DFT results

Q: What does WC give for Pt7Si4 (space group Imm2) (+0.5% biaxial strain in the (100) plane)?
A: The near-Fermi-level density of states (DOS, window half-width ≈ 0.4 eV) is 0.322 states/eV per atom.

Q: What does LDA (VWN) give for trigonal Mg3P2 (space group P-3m1)?
A: The mh* (harmonic average over directions) is 0.289 m_0.